Calculations on InAl5N6 (Cm) (-1% uniaxial strain along [100]) with DFT-PBEsol (remark: doubtful) yield an orientationally averaged effective hole mass (harmonic average) of 0.906 m0.
Calculations on Ni<sub>3</sub>Pt<sub>2</sub>Co<sub>4</sub>Fe<sub>5</sub> (P4mm) (-3% [001] uniaxial strain) with EAM (force field) yield a volume of 11.4 Å³/atom.
With DFT-r2SCAN, we obtain for SnHfPb<sub>2</sub>O<sub>6</sub> (P4/mmm) (10 GPa) an electron band mass of 0.29 m0.
Calculations on AlAgTe<sub>2</sub> (R3m) with MACE-MPA-0 (machine-learned potential) yield a heat of formation of -0.27 eV atom⁻¹.
With DFT-PBE, we obtain for rhombohedral perovskite NbKO<sub>3</sub> (-1% [0001] uniaxial strain) a ⟨ε<sub>⊥</sub>⟩ of 0.172 %.
Calculations on ordered Y<sub>3</sub>Sc<sub>0.5</sub>Al<sub>0.5</sub>N<sub>4</sub> (P2/m) (+1.5% strain along [100], no Poisson relaxation) with DFT-PBEsol yield a strain energy of 2.779 meV atom⁻¹ and a uniaxial normal stress (compression negative) of 4.614 GPa.
Calculations on PbHgSSe (P4/mmm) with PET-OMat-S (machine-learned potential) yield a c<sub>44</sub> of 13.96 GPa, a Poisson's ratio ν<sub>H</sub> in the Hill approximation of 0.318, an aggregate compressional wave velocity V<sub>P</sub> of 3.055 km s⁻¹, a transverse elastic wave velocity in the polycrystal of 1.577 km s⁻¹ and a θ<sub>D</sub>^el of 177.6 K.
Calculations on Ni<sub>4</sub>Co<sub>2</sub>FeMn (Pmm2) with DFT-r2SCAN yield a DOS near E<sub>F</sub> (about ±0.2 eV) of 0.606 states/eV per atom, a near-E<sub>F</sub> spin polarization of -53.48 % and a maximum local spin moment of 3.417 μB.
Calculations on spinel Hf<sub>3</sub>N<sub>4</sub> with MACE-MPA-0 (machine-learned potential) yield an aggregate compressional wave velocity V<sub>P</sub> of 5.308 km s⁻¹, a transverse elastic wave velocity in the polycrystal of 2.662 km s⁻¹ and a θ<sub>D</sub>^el of 376.8 K.
Calculations on ordered AlP<sub>0.4</sub>As<sub>0.6</sub> (I-4m2) (+2% strain along [100], no Poisson relaxation) with DFT-PBEsol yield a lowest zone-center optical phonon frequency (negative if imaginary) of 75.07 1/cm, a mean high-frequency relative permittivity of 9.129 and a long-wavelength refractive index n<sub>∞</sub> averaged over polarisation directions of 3.021.
With PBEsol+U, we obtain for a sheet of MnI<sub>2</sub> (remark: without LO-TO splitting) a highest Γ-point phonon frequency of 210 1/cm.
Calculations on ordered Mg<sub>0.25</sub>Cd<sub>0.25</sub>Zn<sub>0.5</sub>O (Amm2) ((001) in-plane biaxial strain of -1.2%) with PBEsol+D3 yield an orientationally averaged effective hole mass (harmonic average) of 0.520 m0, a strain energy of 2.295 meV atom⁻¹ and a direction-averaged in-plane stress σ<sub>ip</sub> (positive for tension) of -2.329 GPa.
With DFT-PBEsol, we obtain for Zn3O4 (Fd-3m) (+1.2% biaxial strain in the (111) plane) a volume of 10.7 Å³/atom.
Calculations on Pt<sub>3</sub>Ti<sub>3</sub>GeSi<sub>2</sub> (P-6) with DFT-PBE yield a ρ of 10.32 g/cm3, a mean nearest-neighbour distance of 2.520 angstrom, a unit-cell parameter a of 6.500 angstrom, a unit cell dimension c of 3.770 angstrom and a mean distance d<sub>avg</sub> of the 12 nearest atoms from the Pt site of 2.791 angstrom.
With SevenNet-0 (machine-learned potential), we obtain for CsCuF2 (R-3m) a heat of formation of -1.58 eV atom⁻¹.
Calculations on NbPb<sub>2</sub>ScO<sub>6</sub> (Pmm2) with DFT-PBEsol yield a heat of formation of -2.38 eV atom⁻¹.
With DFT-PBEsol, we obtain for TlFe<sub>3</sub>Te<sub>3</sub> (P6<sub>3</sub>/m) a heat of formation of -0.14 eV atom⁻¹.
With Stillinger-Weber (force field), we obtain for HgZnSSe (R3m) (+3% biaxial strain in the (0001) plane) (remark: without LO-TO splitting) a highest Γ-point phonon frequency of 405 1/cm.
With DFT-PBE, we obtain for ordered In<sub>0.5</sub>Al<sub>0.5</sub>P<sub>0.5</sub>Sb<sub>0.375</sub>As<sub>0.125</sub> (R3m) ((0001) in-plane biaxial strain of -1%) a unit-cell parameter a of 8.450 angstrom, a unit cell dimension c of 20.91 angstrom, a ρ of 4.359 g/cm3, a mean nearest-neighbour distance of 2.484 angstrom, a distance from antimony to the closest atom in its first coordination shell of 2.624 angstrom and a first-shell Sb bond distance (max.) of 2.822 angstrom.
With DFT-r2SCAN, we obtain for CuAl2-type FeZr<sub>2</sub> (remark: without LO-TO splitting) a highest Γ-point phonon frequency of 253 1/cm.
With rVV10, we obtain for GeIn<sub>3</sub>SbSe<sub>7</sub> (P3m1) ((0001) in-plane biaxial strain of -1.5%) a strain energy of 3.709 meV atom⁻¹ and a direction-averaged in-plane stress σ<sub>ip</sub> (positive for tension) of -1.487 GPa.
Calculations on SiS<sub>2</sub> (P2<sub>1</sub>/c) (+1.5% (100) biaxial strain, out-of-plane dimension fixed) with PBE+D3(BJ) yield a mean nearest-neighbour distance of 2.141 angstrom, a distance from sulfur to the closest atom in its first coordination shell of 2.139 angstrom and a first-shell S bond distance (max.) of 2.152 angstrom.
Calculations on Heusler AlMn<sub>2</sub>V (Fm-3m) with DFT-PBEsol (remark: doubtful; without LO-TO splitting) yield a highest Γ-point phonon frequency of 383 1/cm.
With PBE+U, we obtain for Li2FeSiO4 (Pmn21) a maximum local spin moment of 3.720 μB.
Calculations on Al<sub>2</sub>GaB<sub>3</sub>P<sub>6</sub> (P3m1) with MACE-MPA-0 (machine-learned potential) yield a Hill shear modulus of 41.48 GPa, a Young's modulus E in the Hill approximation of 107.4 GPa, a c<sub>11</sub> of 128.4 GPa, a c<sub>12</sub> of 58.91 GPa, a c<sub>13</sub> of 51.36 GPa and a c<sub>33</sub> of 220.7 GPa.
Calculations on AgSbZr<sub>2</sub>O<sub>6</sub> (P4/mmm) with SevenNet-0 (machine-learned potential) yield a heat of formation of -2.04 eV atom⁻¹.
With B3LYP, we obtain for TiBa<sub>3</sub>O<sub>5</sub> (I4/mcm) a theoretical minimum vertical band gap of 4.488 eV.
With PET-MAD-S 1.6 (machine-learned potential), we obtain for GaTlF<sub>4</sub> (I-4m2) a lowest zone-center optical phonon frequency (negative if imaginary) of -56.53 1/cm.
With DFT-PBEsol, we obtain for Co4InBi (P-6m2) a heat of formation of 0.38 eV atom⁻¹.
With mBJ, we obtain for NaLi6BiO6 (R-3m) an electron band mass of 0.72 m0.
With DFT-PBE, we obtain for LaYCo8B2 (P6/mmm) a net magnetization of 0.59 Bohr magnetons per atom.
Calculations on Ru<sub>3</sub>Ta (Pm-3m) (+1% [110] uniaxial strain) with LAK (remark: doubtful: the k-mesh, or the interpolation on it, may be too coarse) yield a strain energy of 1.225 meV atom⁻¹ and a uniaxial normal stress (compression negative) of 2.895 GPa.